Computed values

Formula	Space group	Case	Theory	Remark	Result
body-centered cubic vanadium	-	+0.75% strain applied along the [111] axis	EV93	-	electronic DOS in a window of about ±0.2 eV centered on the Fermi energy 1.766 states/eV per atom; Fermi-surface average of v_F 3.930 10⁵ m/s
W2Ru7Ni intermetallic	P3m1, #156	-	v2-sregTM	-	electronic DOS in a window of about ±0.2 eV centered on the Fermi energy 0.901 states/eV per atom
calcium magnesium platinum germanide Ca2MgPt4Ge3	P-4m2, #115	-3% biaxial strain parallel to (110)	HISS	-	electronic DOS in a window of about ±0.2 eV centered on the Fermi energy 0.326 states/eV per atom
InSn2 intermetallic	I4/mmm, #139	-	HSE06 hybrid DFT	doubtful: it relaxed to a cell whose proportions differ from the given one's by over 8%	electronic DOS in a window of about ±0.2 eV centered on the Fermi energy 0.398 states/eV per atom; Fermi-surface average of v_F 13.95 10⁵ m/s; second-order elastic constant C11 62.12 GPa; second-order elastic constant C12 32.38 GPa; second-order elastic constant C13 45.42 GPa; second-order elastic constant C33 43.06 GPa
zirconium nitride Zr6N	P-31m, #162	+1% strain applied along the [11-20] axis	r2SCAN meta-GGA	-	electronic DOS in a window of about ±0.2 eV centered on the Fermi energy 0.767 states/eV per atom; elastic strain energy 0.949 meV per atom; σ (uniaxial, tension positive) 1.515 GPa
Fe7Ni2	P-3m1	-	DFT-LDA	-	electronic DOS in a window of about ±0.2 eV centered on the Fermi energy 1.327 states/eV per atom; DOS spin polarization near E_F -47.70 %; maximum local spin moment 2.497 Bohr magnetons
magnesium carbide MgC12	-	sheet	GGA-PBEsol	-	electronic DOS in a window of about ±0.2 eV centered on the Fermi energy 0.141 states/eV per atom
potassium barium iridium oxide K2BaIrO5	Immm, #71	+0.5% biaxial strain parallel to (001)	vdW-DF-cx	-	electronic DOS in a window of about ±0.2 eV centered on the Fermi energy 0.781 states/eV per atom
nickel diselenide (NiSe2)	P-3m1, #164	-	r²SCAN+rVV10	-	electronic DOS in a window of about ±0.2 eV centered on the Fermi energy 0.440 states/eV per atom; Fermi-surface average of v_F 4.935 10⁵ m/s
TaPCl	Cm, #8	+1% biaxial strain parallel to (001)	r²SCAN+D3(BJ)	-	electronic DOS in a window of about ±0.2 eV centered on the Fermi energy 0.253 states/eV per atom; elastic strain energy 1.654 meV per atom; half-trace of the in-plane stress tensor (compression negative) 1.525 GPa
Ni5Ag2Sn intermetallic	I4/mmm, #139	-	GGA-PBEsol	-	electronic DOS in a window of about ±0.2 eV centered on the Fermi energy 0.984 states/eV per atom; shear modulus (VRH average) 60.91 GPa; polycrystalline Young's modulus (Hill) 163.7 GPa; second-order elastic constant C11 237.9 GPa; second-order elastic constant C12 125.7 GPa; second-order elastic constant C13 160.1 GPa
Nb2WRe5 intermetallic	Imm2, #44	-	r²SCAN+rVV10	-	electronic DOS in a window of about ±0.2 eV centered on the Fermi energy 0.788 states/eV per atom
platinum palladium silicide Pt2Pd3Si4	P3m1, #156	P = 2.5 GPa	GGA-PBEsol	-	electronic DOS in a window of about ±0.2 eV centered on the Fermi energy 0.384 states/eV per atom
ScPd6Sb	P4/mmm	+2.4% biaxial strain in the (100) plane, other dimensions held	GGA-PBEsol	-	electronic DOS in a window of about ±0.2 eV centered on the Fermi energy 0.343 states/eV per atom; elastic strain energy 20.73 meV per atom; half-trace of the in-plane stress tensor (compression negative) 8.375 GPa
Ta4MoIr3 intermetallic	I4/mmm, #139	-	r2SCAN meta-GGA	-	electronic DOS in a window of about ±0.2 eV centered on the Fermi energy 0.861 states/eV per atom
W2IrPt intermetallic	Pmmm, #47	-	r²SCAN+SOC	-	electronic DOS in a window of about ±0.2 eV centered on the Fermi energy 0.527 states/eV per atom
TaRu2Co intermetallic	Pmm2, #25	-	DFT-LDA	-	electronic DOS in a window of about ±0.2 eV centered on the Fermi energy 1.113 states/eV per atom
ZnNi5 intermetallic	Cmmm, #65	-3% strain applied along the [100] axis	GGA-PBEsol	-	electronic DOS in a window of about ±0.2 eV centered on the Fermi energy 1.271 states/eV per atom; DOS spin polarization near E_F -55.77 %; maximum local spin moment 0.431 Bohr magnetons; elastic strain energy 4.249 meV per atom; σ (uniaxial, tension positive) -4.045 GPa
Nb2Mo2CN3	P3m1, #156	P = 3 GPa	r2SCAN meta-GGA	-	electronic DOS in a window of about ±0.2 eV centered on the Fermi energy 0.366 states/eV per atom
Co3Ni2AgIn2	R3m	-	BEEF-vdW	-	electronic DOS in a window of about ±0.2 eV centered on the Fermi energy 1.357 states/eV per atom; DOS spin polarization near E_F -69.37 %; maximum local spin moment 1.479 Bohr magnetons
Y5CoHg4 intermetallic	P4/mmm, #123	P = 2 GPa	HSE03	-	electronic DOS in a window of about ±0.2 eV centered on the Fermi energy 0.556 states/eV per atom; DOS spin polarization near E_F 0.35 %; maximum local spin moment 1.785 Bohr magnetons
YHfFe2CGe2	Cm, #8	P = 7.5 GPa	LAK	-	electronic DOS in a window of about ±0.2 eV centered on the Fermi energy 0.427 states/eV per atom
Al5N3As2	R3m, #160	-	LDA (VWN)	-	electronic DOS in a window of about ±0.2 eV centered on the Fermi energy 0.260 states/eV per atom
barium copper silicide BaCuSi2	Cmcm, #63	-	GGA-PBEsol	-	electronic DOS in a window of about ±0.2 eV centered on the Fermi energy 0.463 states/eV per atom; shear modulus (VRH average) 43.57 GPa; polycrystalline Young's modulus (Hill) 108.5 GPa; Poisson's ratio ν_H in the Hill approximation 0.245; longitudinal wave speed c_L in a polycrystal 4.973 km s⁻¹; polycrystalline transverse sound velocity 2.891 km s⁻¹